{"formula": "diffusion of Ir along the (11-21)[1-100] symmetric tilt GB in hcp Ru", "xc": "PBEsol", "remark": "the same calculation in r2SCAN missed its lab check", "energy of substitutional Ir above the most favourable Ir configuration there [eV]": 0.00, "energy of the Ir–vacancy pair on the Ru lattice sites above the Ir ground-state configuration there [eV]": 2.06}